Computed values

| Formula | System | Method | Remark | Result |
|---|---|---|---|---|
| initially bare amorphous InGaZnO4, after adsorbing 7.7 HBr per nm² | 1.16 nm² cell | r2SCAN+rVV10 | a rebuilt layer, which a real surface needn't reach; from a provisional projection; one patch of a glass that a learned potential made | arithmetic mean of the Br-Ga ICOHP over added Br atoms bonded to 1 Ga -6.79 eV; mean Br-Ga bond order (ICOBI) for added Br bonded to 1 Ga 0.95 |
| Br-substituted β-Ga$_{2}$O$_{3}$(010) (rearranged, initially clean, 0.7 O replaced per nm², 2 Br per replaced O) | 1.37 nm^2 surface supercell | r2SCAN+rVV10 | a rebuilt layer, which a real surface needn't reach; from a provisional projection | arithmetic mean of the Br-Ga ICOHP over added Br atoms bonded to 2 Ga -4.16 eV; mean Br-Ga bond order (ICOBI) for added Br bonded to 2 Ga 0.59 |